1. Ba2FeS4 (P21/m, monoclinic), V_S⁰ center, S-rich: r2SCAN+rVV10 E_f 1.17 eV
2. Na3In2P3 (Cmc21), neutral In vacancy, In-rich: r2SCAN+rVV10 E_f 3.11 eV
3. Hg9Cd11Te4S16 (P-4, tetragonal), V_Cd⁰ center, Cd-rich: r2SCAN+rVV10 E_f 3.15 eV
4. AgZnInTe3 (Cm, monoclinic), V_Ag⁰ center, Ag-rich: r2SCAN+rVV10 E_f 0.28 eV
5. LiBa2OsO6 (Fm-3m, cubic), V_O⁰ center, O-rich: r2SCAN+U E_f 1.92 eV
6. Pt2GaGeSe8 (C2/m, monoclinic), V_Se⁰ center, Se-rich: r2SCAN+D4 E_f 0.43 eV
7. Sr8NiFe6RhO24 (Pm-3m, cubic), V_O⁰ center, O-rich: DFT (r2SCAN) E_f 0.87 eV
8. Ti5O(AsO4)6 (R-3, rhombohedral), V_O⁰ center, O-rich: hybrid DFT (HSE06) E_f 1.94 eV